Computed values

According to r²SCAN, a Ga atom (bonded to 4 O; 3.83 Å from the defect) at an O vacancy holding one H (charge -1; as H on metal; the missing O was bonded to 3 In; nearest metals In at 1.9 Å, In at 1.9 Å, In at 2.0 Å, Zn at 2.9 Å and Ga at 3.5 Å) in amorphous InGaZnO4 (cooled at 3 K/ps) (remark: not checked against measurements; a learned potential made the glass; metals trap two of the electrons, and in HSE06 such forms are almost never as stable as charge +1; includes a lasting rearrangement of the glass; without the cell's charged background, about 0.2 eV higher per unit of positive charge; with the core hole its sign may differ) has a ΔEB(Ga 1s, initial state) with respect to the pristine-film Ga average of -0.17 eV and a defect-induced initial-state shift in the Ga 1s binding energy of the same atom of 0.02 eV.